| crystal | system | method | remark | result |
|---|---|---|---|---|
| SiO2(101) (α-cristobalite, 4.9 single silanols/nm²) | band of the O-H stretch of weakly hydrogen-bonded OH bonded to Si (2 modes per cell) at the reacting site after the step O-H* + SiPh(OMe)3 → O-SiPh(OMe)2* + MeOH, computational cell 1.6 nm² in area | DFT (PBEsol) | the product may have lower forms | d_avg of the bonds involved in the stretching mode 0.980 Å |
| hydrogen-terminated Si(001) 2×1 surface | band of the Ge-H stretch of GeH bonded to three Si (one mode per cell) at the reacting site after the step H* + H* → H2(g) (with one atom from each of two neighbouring top atoms that aren't dimerised (SiH-H and GeH-H); each site atom also has an outer H), computational cell 2.4 nm² in area | r2SCAN+rVV10 | the product may have lower forms | d_avg of the bonds involved in the stretching mode 1.539 Å; longitudinal Cartesian force constant between the bonded atoms 15.1 eV/Å² |